{"formula": "Pt3Mg intermetallic", "sg": "Cmmm, #65", "xc": "DFT-PBEsol", "resistivity at 300 K [μΩ cm]": 6}